* ZnAgLaSb2 (P3m1): DFT-r2SCAN (remark: doubtful: the gap is so narrow that the bands may be inverted) conduction-band effective mass 0.29 m_0
* MgIn2Se3S (P1): DFT-r2SCAN ρ_calc 4.424 g/cm3, average nearest-neighbour interatomic distance 2.524 Å, a-axis lattice constant 5.814 Å, lattice parameter b 5.853 Å, lattice parameter c 7.069 Å, mean bond length at the Se site for 3-fold coordination 2.596 Å
* NbAlN2 (I41/amd): SG4 electronic density of states near the Fermi level (within about 0.2 eV) 0.212 states/eV per atom
* Ti6O (P-31m): DFT-r2SCAN electronic density of states near the Fermi level (within about 0.2 eV) 0.684 states/eV per atom